First-principles data

At the HSE06 level, Pb5Bi2Te8 (P-3m1) (remark: without spin-orbit coupling) shows a theoretical band gap of 0.95 eV.

At the HSE06 level, Pb2Y2O7 (Fd-3m) shows a theoretical band gap of 2.30 eV.

At the HSE06 level, SrCd2O3 (Immm) shows a theoretical band gap of 1.35 eV.

At the HSE06 level, CaTiGeO5 (C2/c) shows a theoretical band gap of 4.48 eV.

At the r2SCAN level, yavapaiite-type BaSn(PO4)2 shows a theoretical band gap of 4.80 eV. Measurements on BaSn(PO4)2 (C2/m) find an optical gap of 3.65 eV (UV absorption edge, UV-Vis absorption).

According to optB86b-vdW, MgPd2In2 (P-3m1) has a theoretical band gap of 0.00 eV.

At the r2SCAN level, Ca6ZrS8 (Fm-3m) shows a theoretical band gap of 2.47 eV.

According to HSE06, body-centered tetragonal niobium dioxide (I4_1/a) has a theoretical band gap of 1.46 eV. Experiment gives it a band gap of 0.88 eV.

At the r2SCAN+rVV10 level, InNb3O9 (P21) shows a theoretical band gap of 3.24 eV.

At the r2SCAN level, Al5Si (Cmmm) shows a theoretical band gap of 0.00 eV.

According to HSE06, BiWSbO6 (C2) has a theoretical band gap of 2.95 eV.

At the r2SCAN level, Y2Ni (Pnma) shows a theoretical band gap of 0.00 eV.